Computed values

Calculations on a C atom (in C8H25N4Sn; bonded to 3 H and N; C-N 1.47 Å; one of 2 alike) of reacted Sn(NMe2)4 (turned into C8H25N4Sn (with H from the slab, on Hf and O)) on hydroxylated (-111) surface of monoclinic HfO2 (2.3 terminal OH/nm², 2.3 bridging OH/nm², 2.3 H2O/nm²) (adsorbed at an areal density of 0.76/nm²) with r2SCAN ΔSCF on r2SCAN+rVV10 geometries (remark: its lab check passed, but had no case like this; other products may be lower) yield a C 1s core ionization energy (relative to the vacuum level of the surface with no adsorbate, calibrated using one experimental peak) of 290.83 eV.